- TaHf2W3 in P4/mmm: PET-OMat-S (machine-learned potential) lowest optical phonon at the zone centre (negative if imaginary) 58.73 cm⁻¹
- tetragonal Ti2Ni intermetallic in I4/mmm, #139, -1.2% equibiaxial strain in (001): LDA lowest optical phonon at the zone centre (negative if imaginary) 182.9 cm⁻¹
- TiAg2In4 in P4/mmm: PET-MAD-S 1.6 (machine-learned potential) lowest optical phonon at the zone centre (negative if imaginary) 51.34 cm⁻¹
- trigonal Sn4GeS4Se6 in P3m1, #156: rVV10 lowest optical phonon at the zone centre (negative if imaginary) 13.34 cm⁻¹